Computed values

Formula  Space group  Functional  Result
Sm$_{2}$OS$_{2}$  P2$_{1}$/c  r²SCAN  samarium 5d occupation number per atom 1.6; mean energy of the filled samarium 5d states measured from the valence band edge -2.93 eV; oxygen 2p occupation number per atom 4.8; mean energy of the filled oxygen 2p states measured from the valence band edge -2.83 eV; sulfur 3p occupation number per atom 4.8; mean energy of the filled sulfur 3p states measured from the valence band edge -1.64 eV
La5Ir3In2  I213  r²SCAN  indium 5s occupation number per atom 1.2; mean energy of the filled indium 5s states measured from the Fermi level -5.87 eV; indium 5p occupation number per atom 2.0; mean energy of the filled indium 5p states measured from the Fermi level -2.28 eV
Ga$_{5}$InMg$_{7}$  Imm2  r²SCAN  gallium 4p occupation number per atom 2.8; mean energy of the filled gallium 4p states measured from the Fermi level -3.37 eV
YNi2In5  Immm  r²SCAN  yttrium 4d occupation number per atom 1.9; mean energy of the filled yttrium 4d states measured from the Fermi level -2.13 eV; nickel 3d occupation number per atom 9.0; mean energy of the filled nickel 3d states measured from the Fermi level -1.84 eV; indium 5s occupation number per atom 1.1; mean energy of the filled indium 5s states measured from the Fermi level -6.10 eV
C$_{6}$H$_{4}$INS$_{2}$  P2$_{1}$2$_{1}$2$_{1}$  r²SCAN+rVV10  sulfur 3p occupation number per atom 3.3; mean energy of the filled sulfur 3p states measured from the valence band edge -5.03 eV; iodine 5p occupation number per atom 5.5; mean energy of the filled iodine 5p states measured from the valence band edge -0.56 eV
Li5BrO6  C2/m  r²SCAN  bromine 4p occupation number per atom 1.7; mean energy of the filled bromine 4p states measured from the valence band edge -7.05 eV; oxygen 2p occupation number per atom 5.0; mean energy of the filled oxygen 2p states measured from the valence band edge -2.07 eV
Ti$_{5}$La$_{5}$O$_{17}$  Pnnm  r²SCAN+U  lanthanum 5d occupation number per atom 1.1; mean energy of the filled lanthanum 5d states measured from the Fermi level -6.03 eV; lanthanum 4f occupation number per atom 0.2; mean energy of the filled lanthanum 4f states measured from the Fermi level -4.86 eV; titanium 3d occupation number per atom 1.9; mean energy of the filled titanium 3d states measured from the Fermi level -6.10 eV
Mg3RhGa  Pmmn  r²SCAN  rhodium 4d occupation number per atom 8.9; mean energy of the filled rhodium 4d states measured from the Fermi level -2.33 eV; gallium 4s occupation number per atom 1.5; mean energy of the filled gallium 4s states measured from the Fermi level -6.76 eV; gallium 4p occupation number per atom 3.4; mean energy of the filled gallium 4p states measured from the Fermi level -2.52 eV
Tl$_{3}$InAs$_{2}$O$_{8}$  C2/m  r²SCAN  indium 5p occupation number per atom 0.7; mean energy of the filled indium 5p states measured from the valence band edge -4.57 eV; arsenic 4s occupation number per atom 0.5; mean energy of the filled arsenic 4s states measured from the valence band edge -8.60 eV; arsenic 4p occupation number per atom 1.2; mean energy of the filled arsenic 4p states measured from the valence band edge -4.96 eV
Pd$_{2}$SrO$_{4}$  I4$_{1}$/a  r²SCAN  palladium 4d occupation number per atom 8.2; mean energy of the filled palladium 4d states measured from the Fermi level -3.04 eV; oxygen 2p occupation number per atom 4.9; mean energy of the filled oxygen 2p states measured from the Fermi level -3.07 eV
FeMn$_{13}$Si$_{2}$O$_{22}$  P$\bar{3}$m1  r²SCAN+U  oxygen 2p occupation number per atom 5.2; mean energy of the filled oxygen 2p states measured from the Fermi level -4.67 eV
MoCoTeO$_{6}$  P2$_{1}$2$_{1}$2  r²SCAN+U+rVV10  tellurium 5p occupation number per atom 1.8; mean energy of the filled tellurium 5p states measured from the valence band edge -4.73 eV; oxygen 2p occupation number per atom 4.9; mean energy of the filled oxygen 2p states measured from the valence band edge -3.27 eV
LaVO4  P4/nbm  r²SCAN  oxygen 2p occupation number per atom 4.7; mean energy of the filled oxygen 2p states measured from the valence band edge -2.24 eV
Pd15In4Bi  P4/mmm  r²SCAN  bismuth 6s occupation number per atom 1.7; mean energy of the filled bismuth 6s states measured from the Fermi level -11.18 eV; bismuth 6p occupation number per atom 2.9; mean energy of the filled bismuth 6p states measured from the Fermi level -4.59 eV
Sn$_{12}$MgLa$_{4}$  Im$\bar{3}$m  r²SCAN  tin 5p occupation number per atom 2.5; mean energy of the filled tin 5p states measured from the Fermi level -2.90 eV
HoRh2B2C  I4/mmm  r²SCAN  holmium 5d occupation number per atom 1.7; mean energy of the filled holmium 5d states measured from the Fermi level -3.30 eV; rhodium 4d occupation number per atom 8.2; mean energy of the filled rhodium 4d states measured from the Fermi level -2.73 eV; boron 2p occupation number per atom 2.4; mean energy of the filled boron 2p states measured from the Fermi level -4.62 eV